compound & space group & functional & result \\
\hline
monoclinic AlTaO4 & P2_1/c & DFT (r2SCAN) & bulk over shear modulus 1.83; longitudinal sound speed 7.48 km/s; transverse sound speed 4.21 km/s; mean sound speed 4.68 km/s; Debye temperature 640 K; minimum lattice thermal conductivity 1.9 W/(m K) \\
rhombohedral YCu9In2 & R-3m & DFT (r2SCAN) & states at the Fermi level 0.40 per eV per atom \\
TiMnCo2Ir2In2 & P-4m2 & DFT (r2SCAN) & permittivity at 633 nm (ε1) 15; permittivity at 633 nm (ε2) 26 \\
monoclinic MgMoF5 & P2_1/c & r2SCAN+U & nearest neighbours (Mg–F) 1.92 Å; nearest neighbours (Mo–F) 2.01 Å \\